Calculated properties

formula; symmetry; system; observed; theory; remark; electron affinity χ [eV]
Ba2CuLiP2; P-6m2, hexagonal; (11-20)-oriented surface, 10.7 Å thick film; -; DFT-LDA; -; 2.7
CsAlH2; Cmcm; (100) surface, 5.9 Å film; -; r2SCAN+SOC; -; 0.8
O6Os2Sr; P-31m, trigonal; (10-11)-oriented surface, 10.2 Å thick film; -; HISS+SOC; -; 4.7
YSeO3F; P21/m; (010) surface, 3.5 Å film; -; DFT (PBEsol); -; 2.6
CaBiBS4; C2/m; sheet, 2 layers; -; r2SCAN+D3(BJ); -; 3.8
Br5PRb2; I4mm, tetragonal; (100)-oriented surface, 15.4 Å thick film; -; DFT (PBEsol); -; 3.5
HfS8Ti2Zr; C2/m, monoclinic; two-dimensional structure, number of layers: 1; -; DFT-LDA; -; 5.9
Hf2PtSe3Te3; -; sheet; -; hybrid DFT (HSE06); -; 4.3
AsGa2P; P21/m, monoclinic; (010)-oriented surface, 17.6 Å thick film; -; WC; -; 4.3
TiSnS3Se; Imm2; (110) surface, 10.1 Å film; -; optB88-vdW; -; 5.3
S4TeZr; P2/m, monoclinic; two-dimensional structure, 3 monolayers; -; HSE06+D3; -; 4.6
Al3AsSb2; P63mc, hexagonal; (10-10)-oriented surface, 7.3 Å thick film; -; rSCAN; -; 3.9
SnGe3; Pmm2; (110) surface, 10.6 Å film, hydrogen-capped; -; DFT (PBEsol); -; 3.7
Ca2RuH6; Fm-3m; (111) surface, 12.3 Å film; -; DFT-LDA; -; 1.7
Cl6LiTiTl2; R-3, rhombohedral; (10-10)-oriented surface, 6.0 Å thick film; -; hybrid DFT (HSE06); -; 3.4
CrF6InSn; P3, trigonal; two-dimensional structure, number of layers: 1; -; r2SCAN+rVV10; doubtful; 4.9
Ba2CaMoO6; C2/m, monoclinic; (010)-oriented surface, 5.9 Å thick film; -; DFT (PBEsol); -; 2.2
CdHg2S4Zn; I-42m, tetragonal; (100)-oriented surface, 8.6 Å thick film; -; DFT-LDA; -; 5.3
HfTe; P-6m2, hexagonal; (11-20)-oriented surface, 7.4 Å thick film; -; DFT-LDA; -; 3.8
Ga3NP2; I-4m2; (100) surface, 7.3 Å film; -; PBEsol+D3; -; 4.4
AsS2; C2, monoclinic; two-dimensional structure, 3 monolayers; -; optB88-vdW; -; 3.8
InHBr; C2/m; (001) surface, 17.9 Å film; -; MVS; -; 2.9
Cl4Cs2O2Pu; C2/m, monoclinic; (001)-oriented surface, 5.9 Å thick film; -; HSEsol; -; 4.8
Cl6CsHgTl; P312, trigonal; (11-20)-oriented surface, 13.7 Å thick film; -; rev-vdW-DF2; -; 5.1
AlKS2; C2/c, monoclinic; (001)-oriented surface, 5.1 Å thick film; -; MS-PBEl; doubtful: the cells may differ in a second way, such as a distortion that only some of them made, so their differences needn't come from the stated change; 1.6
Hf3PtS8; -; neutral S vacancy (site 4 of 4) in a sheet, 36-atom cell; -; HISS; doubtful; 4.8
theta-Al2O3; C2/m, monoclinic; (100)-oriented surface, 11.5 Å thick film; Al2O3 (phase not stated): electron affinity = 1.35 eV; DFT (r2SCAN); -; 1.9
Cs3O2S2V; Imm2, orthorhombic; (100)-oriented surface, 9.8 Å thick film; -; DFT (r2SCAN); -; 2.5
FTl; Pmmn, orthorhombic; (010)-oriented surface, 13.3 Å thick film; -; WC; -; 2.2
BiCl6Li2Rb; R-3, rhombohedral; (11-20)-oriented surface, 13.1 Å thick film; -; HISS; doubtful: the cells may differ in a second way, such as a distortion that only some of them made, so their differences needn't come from the stated change; 3.3
MoS2Te2W; Pm, monoclinic; two-dimensional structure, number of layers: 1; -; DFT-LDA; doubtful; 5.0
scheelite-type HoO4V; -; (001)-oriented surface, 5.5 Å thick film; -; DFT (PBEsol); -; 6.0